crystal & space group & method & result \\
\hline
Cl$_{6}$KLaLi$_{2}$ & R3, #146 & r2SCAN+rVV10 & nearest neighbours (Li–Cl) 2.49 Å; nearest neighbours (La–Cl) 2.81 Å; nearest neighbours (K–Cl) 3.00 Å \\
GaHfMn$_{6}$Sn$_{5}$ & P-6m2, #187 & r2SCAN meta-GGA & nearest neighbours (Mn–Ga) 2.65 Å; nearest neighbours (Mn–Sn) 2.69 Å; nearest neighbours (Hf–Sn) 2.96 Å \\